formula  symmetry  measured  functional  remark  formation enthalpy [eV per atom]
monoclinic Ta<sub>2</sub>Ru<sub>2</sub>RhCo<sub>3</sub>  C2/m  -  HSE06  -  0.0
cubic CaMg<sub>3</sub>  Fm-3m  -  SCAN  -  0.0
hexagonal ordered Zr<sub>2</sub>NTe<sub>0.5</sub>Se<sub>0.5</sub>  P-6m2  -  MACE-MPA-0 (machine-learned potential)  -  -1.3
BaLa2Au  P4mm  -  AM05  -  -0.3
cubic W<sub>6</sub>AlGe  Pm-3  -  r2SCAN  -  0.0
trigonal Hf<sub>3</sub>MoSe<sub>5</sub>Te<sub>3</sub>  P3m1  -  LDA  doubtful: it includes the strain energy of another functional's geometry  -0.9
orthorhombic Ta<sub>2</sub>NbTiS<sub>8</sub>  Pmm2  -  r²SCAN+rVV10  -  -1.3
tetragonal Ti<sub>2</sub>NbZn<sub>3</sub>  P4/mmm  -  PBEsol  -  -0.2
VO2  Fm-3m  V2O4 (P21/c): formation enthalpy = -342 kcal/mol (298 K)  LDA  -  -2.4
orthorhombic Y<sub>2</sub>ZnAl  Amm2  -  LDA  doubtful: it includes the strain energy of another functional's geometry  -0.3
monoclinic ZnIn<sub>2</sub>SeS<sub>3</sub>  Cm  -  r²SCAN+D3(BJ)-ATM  doubtful: it includes the strain energy of another functional's geometry  -0.8
orthorhombic Mg<sub>2</sub>ZnO<sub>3</sub>  Cmc2<sub>1</sub>  -  PBEsol  -  -2.3
rhombohedral Lu<sub>5</sub>N<sub>4</sub>  R-3m  -  PET-OMAD-S (machine-learned potential)  doubtful: it includes the strain energy of another functional's geometry  -1.5
monoclinic VAu  P2<sub>1</sub>/m  -  HSE06  -  0.0
InTiAl2Sb4  I-4  -  r2SCAN  doubtful: the run may have ended in a false, metastable or unconverged electronic or spin state  -0.1
trigonal MgZn<sub>2</sub>SSe<sub>2</sub>  P3m1  -  RPA@r²SCAN  -  -1.0
monoclinic Ba<sub>2</sub>N<sub>2</sub>I  C2/c  -  PBEsol  -  -1.2
tetragonal LuScSe<sub>2</sub>  P4/mmm  -  r²SCAN+rVV10  -  -1.8
rhombohedral Lu<sub>2</sub>C<sub>3</sub>N<sub>6</sub>  R32  -  r²SCAN+SOC  -  -0.9
calcium gold nitride Ca2AuN  R3m  -  PET-MAD-S 1.6 (machine-learned potential)  -  -0.9
monoclinic Ga<sub>6</sub>P<sub>3</sub>NSb<sub>2</sub>  Cm  -  HSE06  -  -0.2
cubic ScLiZnAl  F-43m  -  LDA  -  -0.3
orthorhombic La<sub>2</sub>CuSi  Pmm2  -  HSE06  doubtful: it includes the strain energy of another functional's geometry  -0.4
LaHTeSe  Pm  -  RPA@r²SCAN  doubtful: it includes the strain energy of another functional's geometry  -1.1